{"formula": "rhombohedral Al9Y2Ca", "sg": "R-3m", "case": "Hf substituting for Ca, substitution level 1/4", "xc": "r2SCAN meta-GGA", "density of states within about 0.4 eV of the Fermi energy [states/eV per atom]": 0.440}